Q: What does r2SCAN+rVV10 give for layered hexagonal GaN co-doped with 16.7 cat% Mg and 16.7 cat% Si, held flat (in-plane lattice fixed to that of wurtzite (0001) at +2% biaxial strain, one Ga32Mg8Si8N48 special quasirandom structure) (remark: not checked against measurements)?
A: The a-axis length is 3.228 Å and the c-axis lattice parameter is 4.726 Å.

Task: estimate the LDA result for the perovskite polymorph of PbTiO3 ((110) film biaxially strained by -2%, Pm structure, pseudo-cubic cell with a ≤ b) (remark: not checked against measurements; one mode may be slightly unstable).
Answer: unit-cell dimension a 3.905 Å, unit-cell dimension b 3.934 Å, c-axis lattice constant 3.844 Å, formula unit volume Vfu 59.02 Å3, ⟨B–X–B⟩ angle (B = octahedral cation, X = bridging anion) 168.7 degrees and largest deviation of α, β or γ from 90° 2.2 degrees

Task: estimate the LDA result for GaN (wurtzite), Zn content 8.33% and Zr content 8.33% of cation sites ((0001) film, +2% epitaxial strain, one Ga40Zn4Zr4N48 SQS supercell) (remark: not checked against measurements).
Answer: a-axis length 3.261 Å and c-axis lattice parameter 5.088 Å

Task: estimate the r²SCAN result for AlN:Fe (16.7 cat%), layered hexagonal structure with the layers fixed flat (zero external stress, random alloy modelled by one Al40Fe8N48 SQS) (remark: not checked against measurements; an electronic state is unsure).
Answer: a-axis length 3.321 Å and c-axis lattice parameter 4.164 Å